Computed values

Y4PTe3 (Pm-3m); DFT (PBEsol) (remark: doubtful); density of states within about 0.2 eV of the Fermi level 0.428 states/eV per atom